UB2C (R-3m): calculated and measured properties

### Band gap
| source | value | notes |
|---|---|---|
| LDA | 0.00 eV | calculated |
| HSE06 | 0.00 eV | calculated |
| PBE | 0.00 eV | calculated |
| PBEsol | 0.00 eV | calculated |
| r2SCAN | 0.00 eV | calculated |
| measured | 0 eV | β, rhombohedral, a metal, no gap |

### Lattice constant c
| source | value | notes |
|---|---|---|
| PBEsol | 10.53 Å | calculated |
| measured | 10.784 Å | β, rhombohedral, powder x-ray diffraction |

### Lattice constant a
| source | value | notes |
|---|---|---|
| PBEsol | 6.497 Å | calculated |
| measured | 6.537 Å | β, rhombohedral, powder x-ray diffraction |